Simulation summary

C2H4AgN5O5 (Cc) by r²SCAN+rVV10 and r²SCAN => valence-band Fröhlich constant 18.2, mean polar LO phonon energy 33 meV
BaS2 (No. 15) by r²SCAN+rVV10 and r²SCAN => valence-band Fröhlich constant 3.85, binding energy of the hole polaron 98 meV, mean polar LO phonon energy 24 meV
Cs3As2Cl9 (No. 164) by r²SCAN+rVV10 and r²SCAN => valence-band Fröhlich constant 4.98, binding energy of the hole polaron 149 meV, mean polar LO phonon energy 28 meV
ZnInGaTe3S (No. 1) by r²SCAN+rVV10 and r²SCAN => valence-band Fröhlich constant 0.630, binding energy of the hole polaron 16 meV, mean polar LO phonon energy 25 meV